DFT results

| crystal | space group | case | method | result |
|---|---|---|---|---|
| tetragonal Ti$_{2}$Pb$_{3}$SiO$_{9}$ | P4/mmm, no. 123 | under 10 GPa | DFT (PBEsol) | mean electron mass 0.59 electron masses |
| 1T-palladium ditelluride | - | under 1.5 GPa | DFT (PBEsol) | lowest optical phonon at the zone centre (negative if imaginary) 75.03 cm⁻¹ |
| monoclinic Mo$_{2}$FeCuO$_{8}$ | C2/c, no. 15 | - | PBE+U | energy of formation -1.8 eV per atom |
| Li4NH | I41/a | - | DFT (PBEsol) | static permittivity 12 |
| MnI2 | - | sheet | DFT (PBE) | computed band gap 1.2 eV |
| rhombohedral GaBAs$_{2}$ | R3m, no. 160 | - | revPBE | computed band gap 0.2 eV |
| Sb2Te3 | R-3m | +2% biaxial strain in the (0001) plane | r2SCAN+D4 | energy relative to the unstrained cell 5.769 meV/atom; mean in-plane stress, positive in tension 1.388 GPa |
| orthorhombic MnPtMgO$_{4}$ | Imma, no. 74 | ferromagnetically ordered | r2SCAN meta-GGA | net moment 0.4 μB per atom |